First-principles data

BaAg₂Al (#166) / PET-MAD-S 1.6 (machine-learned potential) / energy of formation: -0.26 eV per atom